AuTlI₃Br (Cc) / DFT-HSE06 / computed band-gap energy: 0.97 eV